Calculated properties

Compound  Symmetry  Case  Method  Remark  Result
CaZnO2 (001) surface  Pnma  thickness t = 10.7 Å  r2SCAN  -  surface formation energy 1.37 J/m2
Hf3TiNi2Si4  Amm2  -  r2SCAN  -  volume per atom 15.1 Å3/atom
InGa6P3Sb4  Cm  neutral Ga-on-P antisite (site 1 of 3), 42 atoms/cell  OFR2  -  calculated HOMO-LUMO energy gap ΔEHL 0.000 eV
CrGa2AlO6  R3  Ni substituting for Cr, on 1 of 4 sublattice sites  PBEsol  -  total spin magnetic moment of the cell 10 μB; maximum local spin moment 2.327 μB
B5PAs2Sb2 (010) surface  Imm2  thickness t = 5.2 Å  PET-OMat-S (machine-learned potential)  -  surface formation energy 1.28 J/m2
Ag3PSe4  Pmn21  Bi substituting for Se (site 1 of 3), on 1 of 16 sublattice sites  r2SCAN  doubtful  total spin magnetic moment of the cell 1 μB; maximum local spin moment 0.272 μB
Zr2Pt4S6AsSe5  Cm  far pair  PET-OMAD-S (machine-learned potential)  doubtful: it includes the strain energy of another functional's geometry  pair interaction energy (negative = attractive) 1.350 eV
HfZr4Co5  P4/mmm  Na substituting for Zr (site 1 of 2), on 1 of 16 sublattice sites  r2SCAN  -  DOS within ~0.4 eV of EF 0.509 states/eV per atom; spin polarisation in the vicinity of the Fermi level 56.63 %